Calculated properties

PBEsol gives the neutral point defect Vac_Si in Pd₂YSi in #194 (32-atom cell, from the pure elements) a formation energy of 2.67 eV.
PBEsol gives Bi substituting for Ru in Ba3ZrRu2O9 in P63/mmc (1 in 4) a density of states within about 0.4 eV of the Fermi level of 0.445 states/eV per atom.
GW (G0W0@r2SCAN) gives the point defect Y_Ca in reznitskyite (VMgCaO₄F) (1 in 4) a theoretical widest gap near the Fermi level of 3.809 eV and a theoretical gap between filled and empty levels of 2.827 eV.
PET-MAD-S 1.6 (machine-learned potential) gives the point defect Y_La (11-fold site) in CoLa₂Ge₂ in #12 (1 in 12) a substitution energy of 0.02 eV.
PBEsol predicts that HfTi7Ta4Fe4 in C2/m (remark: doubtful: it relaxed to a cell whose proportions differ from the given one's by over 8%) has a net magnetic moment of 0.04 μB per atom.
PET-OMat-S+D3(BJ) (machine-learned potential) predicts that the In₃BiS₆(010) surface in #11 (5.8 Å film) has a surface energy of 0.80 J/m².
rVV10 gives a 2D sheet of Sn₃ZrS₇Se in #6 (2 layers) a theoretical band gap of 0.27 eV.
HSE06 gives the Ga₄Ag₅(110) surface in #139 (21.0 Å film) a theoretical band gap of 0.00 eV.